Simulation summary

Within harmonic transition-state theory on r2SCAN+rVV10//rev-vdW-DF2, the reaction Ni(acac)2* → Ni(acac)* + acac* on Al/Ni-terminated NiAl(110) precovered with 4.9 C2H5 per nm² (1.64 nm² cell, acac: acetylacetonate) (remark: the same calculation in rev-vdW-DF2 missed its lab check on clean surfaces' barriers; the layer rearranges into a higher form than its reference, and a lower one may exist; getting through the layer probably has a higher barrier; DFT didn't follow the whole path; may be too fast, as any rise to the separated fragments isn't counted) is found to have a log10 kf(200 °C) in s⁻¹ of 13.0, a log10 kf(300 °C) in s⁻¹ of 13.1, a log10 kf(400 °C) in s⁻¹ of 13.1 and a log10 of the unblocked reaction probability per gas-surface encounter at 300 °C (no blocking by the layer) of 0.0.
Within r2SCAN+rVV10 on rescaled rev-vdW-DF2 geometries, N out-diffusion at the stepped Rh(211) surface (1.4 N atoms/nm², from its most stable site up to 2.15 Å deep to that on the surface) (remark: the same calculation in rev-vdW-DF2 missed its lab check; the slab may have a lower magnetic state) is found to have an overall energy barrier without zero-point correction of 0.23 eV.
The etch step F2(g) → F (on a further H) + F (on a further N), with the surface's N-H parted, which frees HF (the first reaction of F2 near the Si-N back bond of (*N)3SiF) on amorphous Si3N4 with 4.3 × 10¹⁴ F/cm² and 4.3 × 10¹⁴ NH/cm² (near the site: one N that starts bonded to Si at 1.74, Si at 1.77 and Si at 1.79 Å, 1.16 nm² cell) was studied in HSE06-D3(BJ)//r2SCAN+rVV10 (remark: one patch of a glass that a learned potential made; one site of one small amorphous model; the surface is metastable, as it has a lower form), where its calculated initial thin-slab band gap including surface states equals 4.97 eV, its slab valence band maximum (VBM) including surface states, relative to vacuum, before reaction equals -6.93 eV and its vacuum-aligned LUMO level of the starting slab equals -1.96 eV.
An ordered alloy with Pd on 1 of 16 W sites in W (space group Im-3m) (neutral W15Pd cell of symmetry Pm-3m, in tension along [100], other stresses relaxed) was studied in DFT (r2SCAN), where its true axial stress σt under 15% tensile strain equals 24.7 GPa and its true axial stress σt under 17.5% tensile strain equals 23.7 GPa.
Within hybrid DFT (HSE06), substitutional F on the O site paired with substitutional F on the O site in ordered Hf0.5Zr0.5O2 (space group No. 7) (polar orthorhombic phase, Hf and Zr in alternate (001) planes, charge -1, spin 1/2, on the O site with 1 Hf and 2 Zr at a mean 2.11 Å and the O site with 1 Hf and 2 Zr at a mean 2.11 Å, about C1 symmetry, nucleus: Zr with 5 O at 2.17 to 2.80 Å and 2 F at 2.20 to 2.32 Å, with the most spin) (remark: not checked against measurements; this charge is never the stable one) is found to have a ⁹¹Zr quadrupole coupling constant CQ of -16.5 MHz and a quadrupole asymmetry parameter of 0.83.
Within hybrid DFT (HSE06), interstitial H near the interface of amorphous SiO2 on β-Ga2O3(010) (1.6 Å into the amorphous SiO2 from interface 2, bonded to 1 O at charge +1, bonded to 1 Ga at charge -1) (remark: one site in one model; a metastable level; the H stays a proton, with its electrons on the stack's own atoms; its depth differs with its charge; this method missed its lab check) is found to have a (0/-1) CTL referenced to the VBM of β-Ga2O3 of 3.15 eV, a transition level below conduction band of β-Ga2O3 (0/-1) of 1.04 eV, an ε(0/-1) − E_VBM, a-SiO2 of 2.95 eV and a CTL (0/-1) depth below the a-SiO2 CBM of 4.52 eV.
Within RPBE on rescaled PBEsol geometries, adsorbed atomic C on the (111) surface of Ir (space group Fm-3m) (unreconstructed, with the B step (close-packed, with a triangular microfacet), on the vicinal (332) surface with terraces 12.5 Å wide, one C per 8.1 Å of step, with C at the step, bonded to 1 Ir of the step's edge, 1 Ir of the terrace and 2 Ir of the step's foot) (remark: not checked against measurements) is found to have an E − E(most stable terrace site) of -0.07 eV.
An In atom (with a share of the trapped electrons; neighbours O at 2.19, 2.21, 2.26, 2.29 and 2.44 Å; nearest metal Ga at 2.58 Å; 2.74 Å from the defect) at interstitial H (charge -1; as a hydroxyl; nearest metals Ga at 2.4 Å, In at 2.7 Å, Ga at 2.8 Å, Ga at 3.1 Å and Ga at 3.2 Å) in amorphous In-Ga oxide (In:Ga = 1:2) was studied in DFT (r2SCAN) (remark: a learned potential made the glass; metals trap two of the electrons, and in HSE06 such forms are almost never as stable as charge +1; includes a lasting rearrangement of the glass), where its excess s-electron population in the atomic sphere over that of the same atom in the absence of the defect equals 0.12.
Within rev-vdW-DF2, Al(N(CH3)2)2(a) + ZrBr4(a) → Al(N(CH3)2)2Br(a) + ZrBr3(a) on Al-terminated D023-ZrAl3 (110) (remark: this method missed its lab check) is found to have an Ea relative to separately adsorbed reactants of 0.60 eV.
V_O near the interfaces of a HfO2/SiO2 bilayer on Si(110) (0.8 Å into the amorphous SiO2 from interface 1, the upper (110) face of Si against SiO2, at a site bonded to 2 Si) was studied in DFT (r2SCAN) (remark: one site in one model; one charge is only metastable; the same calculation in HSE06 missed its lab check), where its +2/+1 CTL with respect to the VBM of Si equals -0.21 eV and its +1/0 CTL with respect to the VBM of Si equals -0.06 eV.
Within LC-ωPBE-D3(BJ)/SMD//B3LYP-D4, the H2C2O4-mediated scission of the Ge–O bond of the GeO2 cluster model Ge(OH)3-OGe(OH)3 in water (3 further explicit waters, etchant at 1 mol/L, an alternative to the lowest path found, associative path) (remark: this method missed its lab check) is found to have a ΔG‡(25 °C, largest rise from reactants or any earlier minimum) of 59.7 kJ mol⁻¹.
a bilayer of α-In2Se3-type In2S3 (fourfold side down) on α-In2Se3-type In2S3 (fourfold side up) in AcBbA AbBcA stacking (at -2% biaxial strain, sites lettered from the bottom, anions in capitals) was studied in DFT (LDA) (remark: not checked against measurements; a layer's own planes slip at some shifts, so it may keep its form only by symmetry), where its E − E(AcBbA BcCaB) equals 67.76 meV per unit cell and its interlayer spacing d (between the facing atomic planes) equals 3.639 angstrom.
An O atom (neighbours Ga at 1.79 Å (which has 4 O), Ga at 1.84 Å (4 O), Ga at 1.93 Å (5 O); 2.23 Å from the defect) at an O vacancy (charge +2; the missing O was bonded to 3 Ga; nearest metals Ga at 2.4 Å, Ga at 2.7 Å, Ga at 2.9 Å, Ga at 3.3 Å and Ga at 3.5 Å) in amorphous InGaZnO_x (In/Ga/Zn molar ratio 1/4/1) (1 eV broadening, energy scale calibrated to ZnO's measured peak) was studied in LAK with a full core hole on r2SCAN geometries (remark: not checked against measurements; a learned potential made the glass), where its oxygen K-edge photoabsorption cross section at peak 1 of 3 equals 1.29 Mb, its O K-edge XAS intensity at the top of peak 2 of 3 (as a cross section) equals 1.05 Mb and its σ_peak (O K-edge XAS, peak 3 of 3) equals 0.52 Mb.
gaseous SnH2(SiH3) (name: dihydrido(silyl)tin) was studied in binary-encounter-Bethe (BEB) theory on G0W0 levels//ωB97X-D3(BJ) (remark: not checked against measurements), where its E(σ_max) for electron-impact ionization equals 52 eV.
Within DFT-PBEsol, a single Hf adatom on monolayer WSe2 (remark: the same calculation in r2SCAN+rVV10 missed its lab check on barriers; the adatom is metastable, as it's lower once it enters or rearranges the surface) is found to have a ΔE_hop, easy direction of 0.774 eV.
An O atom (bonded to C, and to Cu of the surface; accepting an H bond from O) of intact adsorbed acetylacetone (enol) on clean Cu(100) surface (coverage 0.99 per nm²) was studied in r2SCAN ΔSCF on r2SCAN+rVV10 geometries (remark: its lab check passed, but had no case like this), where its EB(O 1s) (EF = 0, calibrated to one experimental line) equals 530.76 eV.
Within hybrid DFT (HSE06), Pb on Al's site in Al7BN8 (space group Cm) (an ordered alloy, on the 4b site with 4 N neighbours at a mean 1.90 Å) is found to have a closest lead–nitrogen distance, charge state +1 of 2.08 angstrom, a Pb dopant offset from the lattice site at q = +1 of 0.04 angstrom, a closest lead–nitrogen distance, charge state 0 of 2.15 angstrom, a Pb dopant offset from the lattice site at q = 0 of 0.15 angstrom, a closest lead–nitrogen distance, charge state -1 of 2.19 angstrom and a Pb dopant offset from the lattice site at q = -1 of 0.15 angstrom.
a parallel bilayer of CdCl2 on GaSe with its upper layer shifted 7/12 of the cell's long diagonal from AbbA AbC stacking (sites lettered from the bottom, anions in capitals, strained to a common lattice, AbbA BcA is at 1/3) was studied in r2SCAN+rVV10 (remark: not checked against measurements), where its stacking energy relative to AbbA BcA equals 6.72 meV per unit cell, its interlayer spacing d (between the facing atomic planes) equals 3.230 angstrom and its potential step (top vacuum minus bottom vacuum) equals 48.7 mV.
the metathesis reaction WH2F4 + BH3 → WH3F3 + BH2F in the gas phase was studied in r2SCAN-D4//ωB97X-D3(BJ) (remark: not checked against measurements), where its heat of reaction ΔH at 298 K equals -45.6 kJ mol⁻¹.
the reaction Mo(PhMe)2* → Mo(cyclo[C(CH2)CHCHCHCHCH])(PhMe)* + H* on Mo(110) precovered with 9.1 O per nm² (1.75 nm² cell) was studied in rev-vdW-DF2 (remark: this method puts whole depositions too far uphill; includes a transfer of charge that depends on the cell, and is probably overstated), where its ΔEr (each adsorbed species calculated separately) equals -1.52 eV.
(Ga, Y) co-doped layered hexagonal AlN with 12.5% Ga and 12.5% Y on the cation sites, layers held flat (stress-free, one quasi-random Al36Ga6Y6N48 cell) was studied in r2SCAN+rVV10 (remark: not checked against measurements), where its ΔE relative to wurtzite equals 243.7 meV per formula unit.
Within TASK on r2SCAN geometries, cadmium-doped InAlP2 (P-4m2) with [Cd_In] = 1.4×10²¹ cm⁻³ (12.5% of that sublattice) (ordered alloy, periodic array of neutral dopants, at the undoped r2SCAN lattice, no spin-orbit coupling) (remark: the same calculation in HSE06 missed its lab check) is found to have a c-axis optical mass m*_opt (undoped host, rigid bands, same hole concentration) of 0.706 m_e and an optical (conductivity) effective mass of holes normal to the c axis (undoped host, RBA, same carrier density) of 0.662 m_e.
the reaction Co(Me-amd)2* → Co(CH3NC(CH3)NCH2)(Me-amd)* + H* on Co/Si-terminated CoSi2(110) (Me-amd: N,N'-dimethylacetamidinate) was studied in harmonic transition-state theory on optB88-vdW//rev-vdW-DF2 (remark: the same calculation in rev-vdW-DF2 missed its lab check on barriers), where its log10 kf(200 °C) in s⁻¹ equals 1.9, its log10 kf(300 °C) in s⁻¹ equals 3.9, its log10 kf(400 °C) in s⁻¹ equals 5.3, its log10 kb (s⁻¹ per site, unit coverages) at 300 °C equals 0.2 and its log10 of the fraction of gas-phase collisions with the surface that lead to reaction at 300 °C equals 0.0.
Within r2SCAN ΔSCF on r2SCAN+rVV10 geometries, a Cl atom (in CH3AlCl; bonded to Al, and to Zr of the surface) of the adsorbed product of the step O-H* + AlMe2Cl → O-AlMeCl* + CH4 on hydroxylated m-ZrO2(-111) at a bridging OH coverage of 4.5 nm⁻² (coverage 0.75 per nm²) (remark: not checked against measurements; the product may have lower forms) is found to have a core-level Cl 2p3/2 binding-energy shift relative to Cl bonded to Al in gaseous AlMe2Cl of -1.34 eV, an initial-state part of the Cl 2p3/2 shift (relative to Cl bonded to Al in gaseous AlMe2Cl) of 0.06 eV and a final-state (screening) part of the Cl 2p3/2 shift (relative to Cl bonded to Al in gaseous AlMe2Cl) of -1.40 eV.